r2SCAN predicts that Hf3Zr2Si4 (P21/c) has a bulk modulus B_0 of 149 GPa. r2SCAN gives a (10-10)-oriented surface of CaCu5-type YCo5 a surface energy γ of 1.88 J/m². r²SCAN+rVV10 gives RbY(SeO4)2 (P-3m1) a magnetization M of 0.00 Bohr magnetons per atom. r2SCAN predicts that La3SnTe2 (C2/c) has a difference in %R between polarizations (λ = 633 nm) of 4 points, a mean interband contribution to Im ε between 800 and 2500 nm of 4.8, a ⟨σ_abs⟩/V over the 700–1350 nm band for a small sphere in H₂O of 6.8 μm² per μm³ and a ⟨σ_abs⟩/V over the 400–700 nm band for a small sphere in H₂O of 16.2 μm² per μm³. r2SCAN gives K2NiF4-type barium orthostannate a bulk modulus B_0 of 109 GPa. r²SCAN, with HSE06's ε∞ predicts that Ba2LaRuO6 (C2/m) has an ε(0) of 28.4. Boltzmann equation in r²SCAN+rVV10 gives Al2TeSe2 (I41md) a coherence fraction κ_C/(κ_P + κ_C) at room temperature from r2SCAN BTE calculations of 1.98 %, a r2SCAN Boltzmann-transport lattice thermal conductivity anisotropy (highest/lowest direction) at room temperature of 1.08, a lowest principal lattice thermal conductivity at room temperature from the phonon Boltzmann equation with r2SCAN force constants of 3.68 W m-1 K-1, an average frequency-normalised phonon linewidth at room temperature (Boltzmann transport, r2SCAN) of 1.09 % and a BTE-calculated mean phonon thermal conductivity κ_ph at room temperature using the r²SCAN functional of 3.78 W m-1 K-1. r2SCAN gives the (001) surface of Cu3TeS2 (C2/m) a WF of 5.67 eV. HSE06 gives Li2MgSiS4 (Pmn21) a calculated energy band gap of 4.49 eV. r²SCAN+rVV10 predicts that Ca3NiSn3 (C2/m) has a bulk modulus B_0 of 53 GPa. a calculation of effective masses (r²SCAN on HSE06's structure, without spin-orbit coupling) gives Sr2Ca(PO4)2 (R-3m) a splitting between the top two valence bands at the VBM of 0.00 eV. rev-vdW-DF2 predicts that yttrium tritelluride (YTe3) (Cmcm) has a density of 6.54 g/cc, an energy above the lowest-energy combination of other phases of -21 meV per atom and a density of states at the Fermi level of 0.24 per eV per atom.